Calculations on Be3Cd3Se2Te4 (P3m1) with DD-RSH-CAM yield a theoretical bandgap energy of 1.4 eV.
Calculations on MgHfIrZn (F-43m) with MS2 yield a mean atomic volume of 16 Å3/atom.